Simulation summary

compound & space group & case & theory & remark & result \\
\hline
SiH2Cl2(ads) → SiH2Cl(ads) + Cl(ads) on Si-terminated CoSi2(111), PF3-precovered at 1.8 nm⁻² & - & supercell area of 1.12 nm² & rev-vdW-DF2 & this method missed its lab check on clean surfaces' barriers; it binds differently on the clean surface & energy of the transition state less that on the clean surface, both relative to the gas -0.16 eV \\
Al2O3 (amorphous) contacted on both sides by TaN(001) & - & Al atom (bonded to 4 O at 1.78 to 1.90 Å and 1 N at 1.95 Å; 2.4 Å into the amorphous Al2O3 from the electrode's outer plane) in a stack & r2SCAN ΔSCF & atoms' shifts narrowly missed their lab check; one small model of the interface; the stack has a lower, rebuilt form; the oxide's binding energies are probably too high & core-level Al 2p binding energy (from the Fermi level, calibrated to one measured line) 75.92 eV \\
4H-SiC & - & defect pair of C-site Cl and Si-site As, at the h site of Si and the k site of C, spin moment 1 μB in charge state +3 and 0 μB in charge state +2 & r2SCAN meta-GGA & the pair isn't bound at some charges; such energies were too low in their lab check & vertical emission energy if radiative (electron capture at charge +3) 1.61 eV; vertical photoionization energy (hole release from charge +3) 0.99 eV \\
amorphous oxide of In and Zn in the atomic ratio 5:1 & - & O atom (bonded to 2 In and 2 Zn; 2.90 Å from the defect) at an O vacancy (charge +2; the missing O was bonded to 1 In and 2 Zn; nearest metals In at 2.2 Å, Zn at 2.3 Å, Zn at 2.5 Å, In at 3.2 Å and In at 3.7 Å) & LAK on r2SCAN geometries & such values missed their lab check; a learned potential made the glass & quadrupole coupling C_Q of ¹⁷O 2.62 MHz \\
zinc blende InP & - & In on the P site, net charge -1, electron spin 1/2, roughly Cs local symmetry & PBEsol on HSE06 geometries & - & net spin on all the In atoms 0.59 electrons; net spin on all the P atoms 0.41 electrons \\
monoclinic ZrO2 & P21/c & Nb on Zr's site, net spin 0 μB at charge +1 and 1 μB at charge 0 & DD-r2SCAN & such values missed their lab check & emission width at 0 K (electron capture at charge +1) 0.59 eV \\
Nb in place of one Si atom 4.1 Å below the Si-terminated NbSi2(10-12) surface & - & - & RPBE on rescaled rev-vdW-DF2 geometries & the same calculation in rev-vdW-DF2 missed its lab check on pure metals & substitution energy (Nb taken from solid Nb, Si returned to solid Si) 1.82 eV \\
zinc-blende GaAs & F-43m & interstitial Mn, charge +2, 5 unpaired electrons, no free-carrier scattering, 1e20 defects/cm³ & r2SCAN + T-matrix and Boltzmann transport & this method missed its lab check on dopants that give free carriers; the defect's scattering is probably a little low; leaves out scattering by the defect's spin or reorientation & mean phonon-defect scattering rate (0.5 THz) 0.011 ns⁻¹; mean phonon-defect scattering rate (1 THz) 0.27 ns⁻¹; mean phonon-defect scattering rate (1.5 THz) 3.0 ns⁻¹; mean phonon-defect scattering rate (2 THz) 30 ns⁻¹; mean phonon-defect scattering rate (3 THz) 31 ns⁻¹; mean phonon-defect scattering rate (4 THz) 120 ns⁻¹ \\
amorphous indium gallium zinc oxide with an atomic ratio of In:Ga:Zn = 1:1:2 & - & O atom (of a hydroxyl; neighbours Ga at 1.93 Å (which has 4 O), Zn at 2.06 Å (4 O), In at 2.31 Å (6 O); H at 0.982 Å; 0.98 Å from the defect) at interstitial H (charge +1; as a hydroxyl; nearest metals Ga at 2.4 Å, Zn at 2.5 Å, Ga at 2.7 Å, Zn at 2.8 Å and In at 2.9 Å), broadened by 1 eV, energy scale aligned to the experimental peak of ZnO & LAK with a full core hole on r2SCAN geometries & not checked against measurements; a learned potential made the glass & peak cross-section of the O K-edge absorption (1st of 2 peaks) 1.61 Mb; peak cross-section of the O K-edge absorption (2nd of 2 peaks) 1.01 Mb \\
α-cristobalite SiO2(101) with 4.9 single silanols per nm² & - & etch step (*O)SiF3 + HF(g) + NH3(g) → *OH + NH3(g) + SiF4(g) (HF breaking the last Si-O back bond, with NH3 as the proton's relay; once the site has reacted with 2 HF), 1.63 nm² cell & r2SCAN+rVV10 & not checked against measurements & reaction energy (from the separated reactants to the separated products) -0.16 eV; reaction energy (from the separated reactants to the adsorbed products, before desorption) -1.08 eV; desorption energy of both gaseous products 0.92 eV \\
GeSe2 (amorphous) & - & reaction Se-Se + CH3OH → Se-OCH3 + H-Se of one molecule with one Se-Se bond, at one 2.35 Å bond picked as typical, with the attacked Se bonded to 1 Se and 1 Ge, and the leaving Se to 1 Se and 1 Ge at an angle of 97° to the bond, at the transition state & r2SCAN+rVV10 & a learned potential made the glass & Bader charge of the attacked Se 0.17 e; Bader charge of the leaving Se -0.51 e; Bader charge of the molecule's O -1.06 e; Bader charge of the transferred H 0.44 e \\
Co & Fm-3m, #225 & Al impurity on the (111) surface, surface: vicinal (332) (unreconstructed), step: B (close-packed, triangular microfacet), terrace width: 11.3 Å, line density: 1 Al/7.3 Å of step, site: substitutional Al_Co (top layer, mid-terrace) & RPBE on rescaled PBEsol geometries & - & magnetic moment of Al 0.1 μB \\
amorphous oxide of In and Zn in the atomic ratio 2:1 & - & 12 O atoms (those within 4 Å of the defect) at interstitial H (charge -1; as H on metal; nearest metals Zn at 1.8 Å, In at 1.9 Å, Zn at 2.3 Å, Zn at 2.9 Å and In at 3.5 Å) & r2SCAN meta-GGA & not checked against measurements; a learned potential made the glass; usually not the lowest form at this charge; without the cell's charged background, about 0.2 eV higher per unit of positive charge & mean initial-state O 1s binding-energy shift (relative to the same atoms without the defect) -0.06 eV \\
hydroxylated m-HfO2(001) slab with 7.6 bridge-bonded OH per nm² of surface & - & Cl atom (bonded to Hf of the surface; accepting an H bond from O) of reacted AlCl3 (split into AlCl2 (on Hf and O) and Cl (on Hf)), surface coverage 0.95 nm⁻² & PBEsol ΔSCF on r2SCAN+rVV10 geometries & not checked against measurements; other products may be lower & core-level Cl 2p3/2 binding-energy shift (relative to Cl bonded to Al in gaseous AlCl3) -3.71 eV \\
reaction cyclo[CCHCHCHCHCH]* → cyclo[CCCHCHCHCH]* + H* on Si-terminated Mo5Si3(110) & - & - & RPBE//rev-vdW-DF2 & not checked against measurements & reaction energy (each species adsorbed separately) -0.46 eV \\
bare Cu(110) & - & ordered monolayer of the thiol C18H38S (R-SH → RS* + ½ H2, R = octadecyl), 3.72 molecules per nm², 1 per cell & rev-vdW-DF2 & this kind of calculation missed its lab check; without the metal adatoms that real thiolates bind; such tilts were far too large & tilt of the tails from the surface normal 48 degrees \\
wurtzite ZnO & P63mc & Pt on Zn's site, in its lowest form at each charge & HSE06 hybrid DFT & the spin is unsure; not checked against measurements & change in formation energy at a hydrostatic volume change of -1.5% (charge +2, Fermi level at the valence band top) 177 meV; change in formation energy at a hydrostatic volume change of +1.5% (charge +2, Fermi level at the valence band top) -175 meV; change in formation energy at -2% biaxial strain in the (001) plane (charge +2, Fermi level at the valence band top) 421 meV; change in formation energy at +2% biaxial strain in the (001) plane (charge +2, Fermi level at the valence band top) -435 meV; change in formation energy at -1% strain under uniaxial stress along [100] in the most favourable orientation (charge +2, Fermi level at the valence band top) 91 meV; change in formation energy at +1% strain under uniaxial stress along [100] in the most favourable orientation (charge +2, Fermi level at the valence band top) -33 meV \\
one H2 molecule on free-standing graphene with a divacancy rebuilt as three pentagons and three heptagons & - & chemisorbed, molecule dissociated & r2SCAN+rVV10 & one such state, which may not be the lowest & net spin moment 0.00 μB \\
forward reaction of the aqueous equilibrium SiF3(Si(GeH3)(SiH3)2) + H2O ⇌ SiF3(OH) + SiH(GeH3)(SiH3)2 & - & undissociated solutes at 1 mol L⁻¹ in pure water, no explicit solvent molecules & ωB97M-V/SMD//B3LYP-D4 & checked against only a few measurements & Gibbs energy of reaction at 25 °C -104.2 kJ/mol; electronic energy of reaction -82.4 kJ/mol \\
Mg-doped Σ3 (112)[1-10] symmetric tilt grain boundary of fcc Ir & - & 1.38 solute atoms/nm² & DFT (PBEsol) & the same calculation in r2SCAN missed its lab check & segregation energy from its most stable site in bulk Ir (negative if bound) (most stable site) -0.09 eV \\
short-circuited Ir(111)/Hf0.5Zr0.5O2(111)/Ir(111) capacitor with the film in the ferroelectric Pca2_1 phase & - & 6 cation planes thick, ordered alloy, fcc Ir strained to fit the film, abrupt single-domain model, polarization counted from cubic fluorite, with 1/2 N added for each outermost cation at its top interface & RPBE on r2SCAN+rVV10 geometries & not checked against measurements; such voltages were far off in lab checks, mostly with the wrong sign & built-in voltage (top electron barrier minus bottom, at zero displacement field) 0.33 V \\
C vacancy near the Al2O3/4H-SiC(0001) interface & - & Al2O3 on silicon-face (0001) 4H-SiC, site in the SiC 4.0 Å away from interface 1, with 4 nearest-neighbour Si & HSE06 hybrid DFT & one site in one model & net spin moment (charge state -2) 0.00 μB; shortest distance across the vacancy, Si-Si (charge state -2) 2.45 Å \\
corundum (Al2O3) & - & defect pair of an Al vacancy defect and Al-site C, charge +2, spin 2, about C1 symmetry, nucleus: O with 4 Al at 1.87 to 2.00 Å, 9.22 Å from the atom with the most spin & HSE06 hybrid DFT & the ground state is unsure & net p spin on the atom (in its PAW sphere) 0.129 electrons \\
o-Hf0.5Zr0.5O2(100) on a-SiO2 & - & Zr atom (bonded to 6 O at 1.98 to 2.25 Å; 2.5 Å from the defect's centre; 6.5 Å into the orthorhombic Hf0.5Zr0.5O2 from the other interface) at an O vacancy (charge +2; 4.5 Å into the orthorhombic Hf0.5Zr0.5O2 from the interface) in a stack & PBEsol ΔSCF on HSE06 geometries & atoms' shifts narrowly missed their lab check; one small model of the interface; the alloy is an ordered stand-in; includes a wider rearrangement of the stack & core-level Zr 3d binding-energy shift (relative to the same atom without the defect) 0.15 eV; initial-state part of the Zr 3d shift (relative to the same atom without the defect) 0.12 eV; final-state (screening) part of the Zr 3d shift (relative to the same atom without the defect) 0.03 eV \\